Calculated properties

DFT (PBEsol) run on Lu4O (Pm-3m, no. 221) (remark: without LO-TO splitting) finished: highest zone-center phonon = 295 cm-1
DFT (r2SCAN) run on ordered In0.6Ga0.4N (I-4m2, no. 119) (remark: doubtful: two programs disagree under PBEsol) finished: formation energy = -0.26 eV/atom
SCAN run on Ta3Cr2 (I4/mmm, no. 139), lattice parameters set to Ta3Mo2 values finished: density of states within about 0.2 eV of the Fermi level = 1.293 states/eV per atom
DFT (r2SCAN) run on Ga3AlBSb5 (Imm2, no. 44) finished: shear modulus (Hill average) = 38.06 GPa, Young's modulus (Hill average) = 94.27 GPa, Poisson's ratio (Hill average) = 0.238, Vickers hardness (empirical estimate) = 5.747 GPa, longitudinal speed of sound in a polycrystal = 4.566 km/s, transverse speed of sound in a polycrystal = 2.676 km/s
DFT (r2SCAN) run on PbSiS2Se2 (C2, no. 5) (remark: without LO-TO splitting) finished: highest zone-center phonon = 535 cm-1
DFT (PBEsol) run on W3RuCN (C2, no. 5) (remark: doubtful: it relaxed to a cell whose proportions differ from the given one's by over 8%) finished: density of states within about 0.4 eV of the Fermi level = 0.570 states/eV per atom, highest zone-centre vibration of the computed cell = 795.5 cm⁻¹
PET-MAD-S 1.6+D3(BJ) (machine-learned potential) run on In3Ga2Al2Sb7 (I-4m2) finished: bulk modulus = 48 GPa
optB86b-vdW run on Mg3Y4Al (P4/mmm) finished: formation energy = -0.20 eV/atom
SCAN+rVV10 run on Ba3Sr3S2Se4 (C2, no. 5) finished: hole mass (harmonic mean over directions) = 0.591 m_e
DFT (PBEsol) run on LiGeP (R3m, no. 160) finished: bulk modulus = 43 GPa
GW (G₀W₀@r2SCAN) run on Be3Cd2Zn2S7 (R3m, no. 160) finished: theoretical band gap = 3.03 eV
rVV10 run on Te4Sb3AsBr4 (Cm, no. 8) finished: mean distance from the Br site to its 3 nearest neighbours = 3.092 Å
BEEF-vdW run on P2Te2O7 (C2/m) finished: formation energy = -1.09 eV/atom
DFT (PBEsol) run on V4ZnGeC2 (P-6m2) (remark: without LO-TO splitting) finished: highest zone-center phonon = 726 cm-1
optB88-vdW run on ordered Cs0.5Rb0.5S (Pmc2_1, no. 26) finished: electron effective mass = 1.51 m_e
AM05 run on K2PdF3Br (Amm2, no. 38) (remark: doubtful) finished: electron effective mass = 1.30 m_e
DFT (r2SCAN) run on NbSe (P-6m2, no. 187) finished: density of states within about 0.4 eV of the Fermi level = 0.656 states/eV per atom, highest zone-centre vibration of the computed cell = 267.2 cm⁻¹
DFT (LDA) run on ordered Cd0.4Zn0.6S0.4Se0.6 (R3m, no. 160) finished: electron effective mass = 0.09 m_e
hybrid DFT (HSE06) run on Mg2AlSn (I4/mmm, no. 139) finished: formation energy = -0.04 eV/atom
PET-OMAD-S (machine-learned potential) run on IrCuZnAl (I-4m2, no. 119) finished: elastic constant C44 = 82.08 GPa, Poisson's ratio (Hill average) = 0.317, longitudinal speed of sound in a polycrystal = 4.893 km/s, transverse speed of sound in a polycrystal = 2.532 km/s, elastic Debye temperature = 358.3 K
DFT (r2SCAN) run on NiAl3 (Pmmm, no. 47) (remark: doubtful: two programs disagree under PBEsol) finished: lattice constant c = 5.479 Å
rMS-RPBEl run on HgGaAlSe4 (I-4, no. 82) finished: formation energy = -0.56 eV/atom
PET-OMAD-S (machine-learned potential) run on ordered Hg0.8Zn0.2S0.6Se0.4 (R3m, no. 160) finished: elastic constant C44 = 14.18 GPa, Poisson's ratio (Hill average) = 0.368, longitudinal speed of sound in a polycrystal = 3.271 km/s, transverse speed of sound in a polycrystal = 1.495 km/s, elastic Debye temperature = 170.8 K
DFT (r2SCAN) run on In2Pd3Zn (P4/mmm) finished: resistivity at 300 K = 10.6 μΩ cm
DFT (LDA) run on SrSnSSe (Pmm2, no. 25) finished: theoretical band gap = 0.47 eV
rev-vdW-DF2 run on CaAuSi (P-6m2, no. 187) finished: density of states within about 0.2 eV of the Fermi level = 0.420 states/eV per atom, mean Fermi velocity = 6.382 10⁵ m/s
DFT (r2SCAN) run on D022 VNi3 (I4/mmm, no. 139), +1.5% (001) biaxial strain finished: lattice constant a = 3.542 Å, lattice constant c = 7.015 Å, density = 8.566 g/cm³, mean distance to the nearest neighbour = 2.493 Å, shortest distance from Ni to its first shell of neighbours = 2.493 Å, longest distance from Ni to its first shell of neighbours = 2.505 Å [measured: unstrained VNi3 (D0_22, I4/mmm): a = 3.54, c = 7.22 Å]
DFT (r2SCAN) run on chalcopyrite MgSiN2 (I-42d), +1.5% uniaxial strain along [110] finished: lattice constant a = 4.627 Å, lattice constant c = 7.906 Å, density = 3.155 g/cm³, mean distance to the nearest neighbour = 1.836 Å, shortest distance from Si to its first shell of neighbours = 1.750 Å, longest distance from Si to its first shell of neighbours = 1.752 Å [measured: unstrained MgSiN2 (Pna21): density = 3140 kg/m³, or 3.14 g/cm³ (ceramic, 300 K)]
DFT (r2SCAN) run on Ru5Ni (P-6m2, no. 187) finished: lowest optical phonon at the zone centre (negative if imaginary) = 81.61 cm⁻¹
DD-RSH-CAM run on CoSF (P3m1) finished: theoretical band gap = 4.13 eV
DFT (r2SCAN) run on Ni4BP (P4/mmm) finished: resistivity at 300 K = 9.9 μΩ cm
DFT (PBEsol) run on SrSnCl6 (Fm-3m, no. 225) finished: formation energy = -1.48 eV/atom